Simulation summary

At the DFT-r2SCAN level, Y₄Ge₃ (space group I4̄3d) shows a calculated electronic band gap of 0.00 eV.
According to DFT-HSE06, Ba₂Sr₂BiSbO (space group I4mm) has a calculated electronic band gap of 1.02 eV.
According to DFT-r2SCAN, Ni5Al (space group C2/m) has a magnetization M of 0.36 μ_B/atom.
According to DFT-r2SCAN, TaV₂Sb (space group P4₂/mmc) has an imaginary dielectric function ε2 (interband only) at 3 eV of 18 and an imaginary dielectric function ε2 (interband only) at 5 eV of 8.4.